First-principles data

| crystal | space group | case | functional | remark | defect formation energy [eV] |
|---|---|---|---|---|---|
| ZrTi2SnSe8 | - | neutral Se vacancy (next to 1 Sn and 2 Ti) in a sheet, 24-atom cell, from the pure elements | GGA-PBEsol | - | 0.79 |
| orthorhombic NiTiSi | #62 | neutral V_Si defect, 24-atom cell, from the pure elements | WC | doubtful: it includes the strain energy of another functional's geometry | 4.10 |
| Mn₄MoV | #216 | neutral vanadium-on-Mo antisite defect, 24-atom cell, from the pure elements | GGA-PBEsol | - | -0.05 |
| ZnNiFe₂N | #123 | neutral V_Ni defect, 30-atom cell, from the pure elements | r²SCAN | - | 0.77 |
| Ni₃PtCo₂Fe₂ | #25 | neutral V_Co defect (next to 2 Co, 4 Fe, 4 Ni and 2 Pt), 32-atom cell, from the pure elements | MACE-MPA-0 (machine-learned potential) | - | 1.56 |
| Rb2CaCl2I2 | I4/mmm | neutral Cl vacancy, 35-atom cell, from the pure elements | PET-OMat-S (machine-learned potential) | - | 4.27 |
| Ru₂CeP₂ | #139 | neutral V_Ce defect, 25-atom cell, from the pure elements | DFT-LDA | doubtful: it includes the strain energy of another functional's geometry | 3.75 |
| La2NiGa10 | I4/mmm | neutral Ga vacancy (site 3 of 4), 26-atom cell, from the pure elements | DFT-LDA | doubtful: it includes the strain energy of another functional's geometry | 1.00 |
| GaCa₅Ge₂ | #140 | neutral Ge_Ga defect, 32-atom cell, from the pure elements | mBEEF | doubtful: it includes the strain energy of another functional's geometry | -0.83 |
| Cs2NaAlF6 | Fm-3m | neutral Al vacancy, 40-atom cell, from the pure elements | r²SCAN | - | 18.89 |
| SnSi₄ | #8 | neutral Siᵢ defect, 30-atom cell, Sn-rich | r2SCAN+rVV10 | - | 3.18 |
| MgTiTa2O8 | C2 | neutral O vacancy (next to 2 Ta and 1 Ti), 48-atom cell, from the pure elements | SevenNet-l3i5+D3(BJ) (machine-learned potential) | - | 5.06 |
| Al₂In₂N₃P | #6 | neutral Pᵢ defect, 32-atom cell, from the pure elements | r²SCAN | - | 2.87 |
| In₂Ru | #123 | neutral V_Ru defect, 24-atom cell, In-rich | TPSS | doubtful: it includes the strain energy of another functional's geometry | 0.36 |
| CuNi₂PdSc₄ | #166 | neutral V_Pd defect, 32-atom cell, from the pure elements | r2SCAN+SOC | - | 2.23 |
| Sn₂S₃Te | #156 | neutral V_Te defect, 24-atom cell, from the pure elements | SCAN | doubtful: it includes the strain energy of another functional's geometry | 0.26 |
| Pt4AuCu | P4/mmm | neutral Cu vacancy, 24-atom cell, from the pure elements | r2SCAN+SOC | doubtful: it includes the strain energy of another functional's geometry | 1.51 |
| La3RhAl3Ge2 | P31m | neutral Ge-on-Al antisite, 27-atom cell, from the pure elements | r2SCAN+SOC | - | 0.22 |
| SrZn2AlSi | I4mm | neutral Al vacancy, 25-atom cell, from the pure elements | r²SCAN | doubtful | 1.39 |
| SnCdRb₂Te₄ | #121 | neutral V_Cd defect, 32-atom cell, from the pure elements | r2SCAN+rVV10 | - | 3.15 |
| MoSeTe | #186 | neutral V_Mo defect, 24-atom cell, from the pure elements | rSCAN | doubtful: it includes the strain energy of another functional's geometry | 4.00 |
| Zn₂Ir₃La | #191 | neutral V_Ir defect, 36-atom cell, from the pure elements | PET-MAD-S 1.6 (machine-learned potential) | - | 1.31 |
| SnPdLa | #157 | neutral V_Pd defect (next to 3 La and 6 Sn), 27-atom cell, from the pure elements | GGA-PBEsol | - | 2.03 |
| Ga₇ZnCa₂ | #115 | neutral V_Ca defect, 30-atom cell, from the pure elements | GGA-PBEsol | - | 2.66 |
| MoW₃S₂Te₆ | #25 | neutral S_Mo defect, 48-atom cell, from the pure elements | HSE | doubtful: it includes the strain energy of another functional's geometry | 4.80 |
| Al₂GaN₂As | #1 | neutral V_N defect (next to 3 Al and 1 Ga), 24-atom cell, from the pure elements | r2SCAN+SOC | doubtful: it includes the strain energy of another functional's geometry | 4.18 |
| Al₆GaP₂As₅ | #44 | neutral V_As defect (site 1 of 5), 28-atom cell, from the pure elements | r²SCAN | - | 4.24 |
| Ni₆Co₃Fe₂Mn | #10 | neutral Fe_Co defect (next to 2 Co, 2 Fe, 2 Mn and 6 Ni), 24-atom cell, from the pure elements | DFT-LDA | doubtful: it includes the strain energy of another functional's geometry | 0.13 |
| In4P3As | P-4m2 | neutral P vacancy (site 1 of 2), 32-atom cell, from the pure elements | r²SCAN | doubtful | 2.90 |
| NbTaAl₂O₈ | #5 | neutral V_O defect (site 1 of 4), 24-atom cell, from the pure elements | DFT-LDA | doubtful: it includes the strain energy of another functional's geometry | 6.20 |
| PbSnS₂ | #47 | neutral V_S defect (next to 6 Sn), 24-atom cell, from the pure elements | vdW-DF-cx | doubtful: it includes the strain energy of another functional's geometry | 2.48 |
| Cu₂MgSr | #194 | neutral Cᵢ defect, 32-atom cell, from the pure elements | rev-vdW-DF2 | doubtful: it includes the strain energy of another functional's geometry | 1.62 |